Q: What does DFT (PBEsol) give for MgHf2C [P63/mmc]?
A: The volume is 17.9 Å³ per atom.

Task: estimate the DFT-LDA result for ordered Al₀.₂₅Ga₀.₇₅Se [C2, No. 5] (remark: doubtful).
Answer: hole mass (harmonic mean over directions) 0.534 m_e